DFT results

Si in Fd-3m, cleavage through a sheet of Te on Si sites in the (111) plane, Te areal density 1.95 nm⁻², i.e. 1 per 4 in-plane primitive cells, uncharged cell, interlayer spacing 2.36 Å at the cut / r2SCAN meta-GGA (remark: not checked against measurements) / change in rigid work of separation per Te atom relative to the pure crystal: -2.66 eV / maximum traction under rigid separation: 16.9 GPa / relative change in peak traction with respect to the pure crystal: -24.0 %
TiN (100), bare, tricarbonyl(trimethylenemethane)ruthenium adsorbed on a full inhibitor layer of thiophene (bound by thiophene → C4H3S* + ½ H2; 3.9 per nm²), less one molecule per cell,, simulation cell cross-section 1.78 nm² / transition-state theory on r2SCAN+rVV10 (remark: not checked against measurements; with estimated vibrations) / Arrhenius E$_{des}$ for intact molecular desorption at 250 °C: 1.22 eV / log10(ν$_{des}$ / s⁻¹) for desorption of the intact molecule at 250 °C: 17.5 / lg(k$_{des}$/s⁻¹), molecular desorption, T = 150 °C: 2.9 / lg(k$_{des}$/s⁻¹), molecular desorption, T = 250 °C: 5.7 / lg(k$_{des}$/s⁻¹), molecular desorption, T = 350 °C: 7.6